monoclinic ZrO2 [P21/c], Cl on O's site next to a vacancy of O, charge 0, spin 1/2, on the O site with 3 Zr at a mean 2.09 Å and the O site with 3 Zr at a mean 2.09 Å, about C1 symmetry, nucleus: Zr with 6 O at 2.03 to 2.32 Å, 4.01 Å from the atom with the most spin / DD-PBE0 on HSE06 geometries (remark: hardly checked against measurements for such a metal; the orbital term is left out, and may be large; the isotropic part lacks core polarization) / axial ⁹¹Zr hyperfine coupling b (A∥ = a + 2b): 1.66 MHz